Formula	System	Theory	Remark	Dipole moment μ [D]
gaseous RhH(Me-amd)(CH3O)(CO)2	Me-amd: N,N'-dimethylacetamidinate	ωB97X-D3(BJ)	a species has a lower, rearranged form	1.60